Computed values

According to HSE06, ordered Ga1.5Al0.5O3 (No. 148) has a volume of 9.3 Å³/atom.

According to r²SCAN, Zr3Sb2Se (Immm) has a formation enthalpy of -0.85 eV per atom.

According to r²SCAN, V3S4 (No. 12) has a formation enthalpy of -1.30 eV per atom.

At the r2SCAN+rVV10 level, Au2TlBi2 (P4/nmm) shows a formation enthalpy of 0.06 eV per atom.

According to HSEsol, Cs16Cu16TeSe15 (No. 42) has a calculated band gap of 2.56 eV.

According to r²SCAN, the (11-22) surface of Ni7B3 (No. 186) (without spin polarization) has a specific surface energy of 2.53 J/m2.

At the r²SCAN level, the (10-11) surface of apatite-type Pb5V3O12F shows a r2SCAN E_ads(H2, molecular) of -0.06 eV.

According to r²SCAN, the (301) surface of Bi3SbS6 (No. 11) has a specific surface energy of 0.22 J/m2.

According to r²SCAN, the (221) surface of HfZn (No. 221) has an electron work function of 4.00 eV.

According to r²SCAN, a dilute Bi solute in CoIr3 (I4/mmm) has a solution energy of Bi of 2.55 eV, an enthalpy of solution of Bi at saturation of 2.63 eV and a Bi solute misfit volume ΔV of 7.2 Å3.

At the r2SCAN+rVV10 level, Zr2Hg3In3 (No. 47) shows a D_calc of 11.06 g cm⁻³, a decomposition energy (negative if stable) of -10 meV atom⁻¹, a cohesive energy of 3.09 eV per atom and a total density of states (TDOS) at E_F of 0.28 per eV per atom.

At the HSEsol level, Bi12NiTa3O28 (No. 1) shows a volume of 14.1 Å³/atom.

At the r²SCAN level, the (001) surface of Sc3AsTe3 (No. 11) shows an electron work function of 5.05 eV.

At the r²SCAN level, Tl3WO7 (Cmcm) shows a D_calc of 9.89 g cm⁻³, a decomposition energy (negative if stable) of 39 meV atom⁻¹, a cohesive energy of 4.43 eV per atom and a total density of states (TDOS) at E_F of 0.09 per eV per atom.

According to r²SCAN, the (0001) surface of ZrCl (No. 166) has a ΔE_ads(OOH) at the r²SCAN level of 5.353 eV.

At the r²SCAN level, YNbSi (No. 129) shows an average formation energy E_f for a vacancy set of 2.84 eV.

At the r²SCAN level, ordered Sr0.8Ca0.2O (No. 12) shows a volume of 16.5 Å³/atom.

According to r²SCAN, the (213) surface of NaLa8Ag7O16 (No. 2) has an E_vac − E_VBM of 4.73 eV.

At the r2SCAN+rVV10 level, YCBr (C2/m) shows a volume of 21.4 Å³/atom.

At the r²SCAN level, Al2GeS (I-42d) shows a r2SCAN electronic dielectric constant of 8.91.

According to r²SCAN, Y2MnOs3 (No. 194) has a net magnetization of 0.00 Bohr magnetons per atom.

According to HSE06, NdPa2O6 (P-3m1) has a volume of 13.7 Å³/atom.

At the the study of adsorption in HSE06+D4 (starting from r2SCAN's structures) level, the (11-23) surface of Ti3N2 (No. 167) shows a HSE06+D4 adsorption energy of oxygen of -2.87 eV.

According to r²SCAN, Mg at an interstitial site in Sr4Bi6O19 (No. 197) (remark: with one Bi atom pushed out of its site, with the framework broken) has an interstitial magnesium binding energy of 5.05 eV.

At the r²SCAN level, the (001) surface of Na4WO5 (No. 2) shows a specific surface energy of 0.66 J/m2.

According to r²SCAN, the (111) surface of SrGa4O7 (No. 15) has an E_vac − E_VBM of 5.89 eV.

At the r2SCAN+rVV10 level, LiSc3Te4 (No. 139) shows a D_calc of 5.39 g cm⁻³, a decomposition energy (negative if stable) of 40 meV atom⁻¹, a cohesive energy of 4.38 eV per atom and a total density of states (TDOS) at E_F of 0.52 per eV per atom.

According to r2SCAN+rVV10, K3InSb2 (Ibam) has an elongation of the crystal's equilibrium form of 1.04, a degree of flatness of the equilibrium particle shape of 1.417, a Wulff-averaged surface energy of 0.31 J/m2, a formation energy of a 5 nm nanoparticle of -0.466 eV per atom and a Wulff crystal sphericity of 0.91.

According to G₀W₀@r2SCAN (with r2SCAN's spin-orbit coupling added), ordered CdSe0.8S0.2 (No. 36) has a calculated min. direct gap (G0W0, incl. SOC) of 1.81 eV and a smallest vertical gap minus band gap by single-shot GW including spin-orbit effects of 0.00 eV.

At the r²SCAN level, Ti7Co3 (No. 186) shows a D_calc of 5.60 g cm⁻³, a decomposition energy (negative if stable) of 115 meV atom⁻¹, a cohesive energy of 4.83 eV per atom and a total density of states (TDOS) at E_F of 0.97 per eV per atom.

At the r²SCAN level, the (201) surface of In3Se2S2 (No. 12) shows a specific surface energy of 0.20 J/m2.

According to r²SCAN, Nb4GaB (No. 124) has a D_calc of 8.13 g cm⁻³, a decomposition energy (negative if stable) of 22 meV atom⁻¹, a cohesive energy of 6.26 eV per atom and a total density of states (TDOS) at E_F of 0.63 per eV per atom.